DFT results

Compound	Symmetry	System	Method	Remark	Result	measured
Cd<sub>3</sub>Hg<sub>2</sub>ZnTe<sub>6</sub>	Pm	-	r2SCAN meta-GGA	-	lattice parameter a 7.942 Å; unit cell dimension b 4.586 Å; cell length c 11.25 Å	-
RaS2	C2/c	(010) surface, 9.6 Å film	HSE12s	-	calculated band gap E<sub>g</sub> 2.76 eV	-
chalcopyrite AgGaS<sub>2</sub>	I-42d	Cr<sub>Ag</sub> defect, substituted fraction x = 1/8	HSE06 hybrid DFT	doubtful	calculated maximum bandgap in the neighbourhood of the Fermi energy 0.840 eV	undoped AgGaS2 (I-42d): band gap 2.62 eV (298 K)
KYO<sub>2</sub>(11-20) surface	P6<sub>3</sub>/mmc	5.1 Å thick layer	DFT (PBEsol)	-	calculated minimum direct energy gap 1.733 eV	-
Mg<sub>3</sub>Pt<sub>2</sub>Au	P4/mmm	neutral V<sub>Au</sub> defect, 54-atom supercell, referenced to the pure elements	HSE06 hybrid DFT	doubtful: it includes the strain energy of another functional's geometry	ΔE<sub>f</sub> 0.99 eV	-
InGaNAs	Pmc2<sub>1</sub>	C<sub>N</sub> defect, substituted fraction x = 1/8	MACE-MPA-0+D3(BJ) (machine-learned potential)	-	substitution energy 2.10 eV	-
In4Au3SnBi	P3m1	Ga substituting for In (site 4 of 4), 1 in 16	rev-vdW-DF2	doubtful: it includes the strain energy of another functional's geometry	substitution energy 0.13 eV	-
Sr<sub>6</sub>N<sub>2</sub>BiSb	Fm-3m	-	r2SCAN meta-GGA	-	orientationally averaged effective hole mass (harmonic average) 0.238 m₀; G<sub>Hill</sub> 40.87 GPa; VRH Young's modulus 95.93 GPa; ΔE<sub>mix</sub> vs. Pm-3m Sr<sub>3</sub>NBi and Pm-3m Sr<sub>3</sub>NSb 0.533 meV/atom; Poisson's ratio (Voigt–Reuss–Hill average) 0.174; aggregate compressional wave velocity V<sub>P</sub> 4.467 km/s	-